Simulation summary

According to transition-state theory on r2SCAN+rVV10 (no better than guessing on published processes), the initial uptake of MoCl5 after the inhibitor acetic acid (100 Pa; a full layer wherever it stays) on Si(100)-(2×1):H with one H per dimer atom versus amorphous SiO2 with 4.1 OH nm⁻² (precursor gas at 10 Pa) (remark: this method missed its lab check on sticking probabilities; first steps on ideal surfaces, not a film's selectivity; one patch of a glass that a learned potential made; the limits are for a further step that takes 1 s or no time; the slab has a lower form; this approach missed its lab check on selectivity) has a lower bound on log10 of the ratio of the uptake rate on H-terminated Si to that on SiO2 at 250 °C of 6.3 and a log₁₀ of the H-terminated Si to SiO2 uptake-rate ratio at 250 °C (upper limit) of 12.9.